Calculated properties

| formula | symmetry | system | method | remark | ⁸⁹Y isotropic hyperfine coupling constant [MHz] | anisotropic ⁸⁹Y hyperfine parameter b (A∥ = a + 2b) [MHz] |
|---|---|---|---|---|---|---|
| α-quartz GeO$_{2}$ | - | yttrium substituting for germanium next to yttrium substituting for germanium, charge -1, spin 1/2, about C1 symmetry, nucleus: Y with 6 O at 2.10 to 2.91 Å, part of the defect, 6.58 Å from the atom with the most spin | PBEsol on HSE06 geometries | this charge is never the stable one; the isotropic part lacks core polarization | 0.02 | -0.01 |
| ordered Hf$_{0.5}$Zr$_{0.5}$O$_{2}$ | Pc | fluorine substituting for oxygen next to yttrium substituting for zirconium, polar orthorhombic phase, Hf and Zr in alternate (001) planes, charge -1, spin 1/2, on the O site with 1 Hf and 2 Zr at a mean 2.11 Å, about C1 symmetry, nucleus: Y with 7 O at 2.14 to 3.05 Å and 1 F at 2.34 Å, part of the defect, 4.01 Å from the atom with the most spin | r2SCAN on HSE06 geometries | hardly checked against measurements for such a metal; this charge is never the stable one; the isotropic part lacks core polarization | 0.12 | -0.04 |
| cubic Y$_{2}$O$_{3}$ | - | zirconium substituting for yttrium next to an oxygen vacancy, charge 0, spin 1/2, on the Y site with 6 O at a mean 2.28 Å, about C1 symmetry, nucleus: Y with 5 O at 2.22 to 2.35 Å, 3.76 Å from the atom with the most spin | DD-PBE0 on HSE06 geometries | the isotropic part lacks core polarization | -16.3 | -1.71 |